optB88-vdW//rev-vdW-DF2 run on chd adsorbed on Ru(0001) precovered with 2.9 tmm per nm², 1.02 nm² cell, chd: 1,3-cyclohexadiene, tmm: trimethylenemethane (remark: the same calculation in rev-vdW-DF2 missed its lab check on clean surfaces; it binds differently on the clean surface) finished: change in adsorption energy from the clean surface (positive if weaker) = 1.74 eV
rev-vdW-DF2 run on adsorbed MoCl₄ on Mo(110) with preadsorbed H at 5.3 atoms/nm², 1.12 nm² cell (remark: this method missed its lab check on clean surfaces; it may split as it lands; an adsorbed state may be short-lived) finished: change in adsorption energy from the clean surface (positive if weaker) = 0.02 eV